Computed values

- amorphous InGaZnO4 of low density (5.24 g/cm³), Zn atom (with a share of the trapped electrons; neighbours O at 1.89 and 1.95 Å; nearest metal Zn at 2.56 Å; 1.77 Å from the defect) at an O vacancy holding one H (charge -1; as H on metal; the missing O was bonded to 1 In and 2 Zn; nearest metals In at 1.7 Å, Zn at 1.8 Å, Zn at 1.9 Å, Zn at 2.5 Å and Zn at 3.2 Å): r2SCAN (remark: a learned potential made the glass; metals trap two of the electrons, and in HSE06 such forms are almost never as stable as charge +1) Δn_s in the atomic sphere relative to the same atom without the defect 0.08